With r²SCAN on r²SCAN+rVV10 geometries, we obtain for a surface Rh atom (bonded to 9 Rh, and to C of the adsorbate; 0.1 Å above the adsorbate-free surface's top heavy atom; one of 4 alike) beside intact adsorbed hexafluorobutadiene on adsorbate-free Rh (111) facet (areal coverage of 1.01 per square nanometer) a Rh Bader charge (ground state) of 0.06 e and a QTAIM charge of Rh in the presence of the core hole, including the hole's charge of -0.07 e.